Computed values

S substituting for Cl in K2MgCl2I2 in I4/mmm (1 in 10) was studied in HSE06 hybrid DFT, where its substitution energy equals 2.7 eV.
N substituting for C (next to 3 Nb and 2 Ta) in TaNbC2 in P-6m2 (1 in 16) was studied in r2SCAN+SOC, where its substitution energy equals -1.1 eV.
A Sb-for-Bi substitution in RbMgBi in P4/nmm, #129 (1 in 8) was studied in r2SCAN+rVV10 (remark: doubtful: it includes the strain energy of another functional's geometry), where its substitution energy equals -0.3 eV.
An Ir-for-P substitution in Ag3PSe4 in Pmn21, #31 (1 in 4) was studied in DFT (PBEsol), where its substitution energy equals 1.4 eV.
Sn substituting for Te in PtTe in R-3m (1 in 14) was studied in HSE06+D3(BJ) (remark: doubtful: it includes the strain energy of another functional's geometry), where its substitution energy equals 0.3 eV.
An Ag-for-Cu substitution (next to 3 Au, 5 In and 6 Ni) in Ni5AuCu2In4 in P3m1, #156 (1 in 6) was studied in DFT (PBEsol), where its substitution energy equals 0.2 eV.
A Bi-for-In substitution in In2S3 in R-3c, #167 (1 in 16) was studied in DFT-LDA (remark: doubtful: it includes the strain energy of another functional's geometry), where its substitution energy equals 0.9 eV.
Within PET-OMat-S+D3(BJ) (machine-learned potential), a vanadium-for-Bi substitution (site 1 of 3) in nevskite (BiSe) in P-3m1, #164 (1 in 18) is found to have a substitution energy of 0.1 eV.